First-principles data

| crystal | space group | method | remark | B/G | longitudinal sound velocity [km/s] | shear wave velocity [km/s] | mean sound velocity v$_{m}$ [km/s] | θ$_{D}$ [K] | κ$_{ph}$,min [W/m-K] |
|---|---|---|---|---|---|---|---|---|---|
| PSiV$_{6}$ | Pm-3 | r2SCAN | metallic, and in good metals electrons carry most of the heat | 2.07 | 7.63 | 4.13 | 4.61 | 592 | 1.6 |